First-principles data

Ru2Rh3Pt2 (C2/m)
functional: DFT (PBEsol)
average DOS within approximately ±0.4 eV of the Fermi level: 1.218 states/eV per atom
arithmetic mean of the Voigt and Reuss shear moduli: 174.7 GPa
Young's modulus E in the Hill approximation: 440.9 GPa
Hill-averaged Poisson ratio: 0.262
longitudinal sound velocity v_l (polycrystalline): 5.926 km/s
polycrystalline shear wave velocity: 3.366 km/s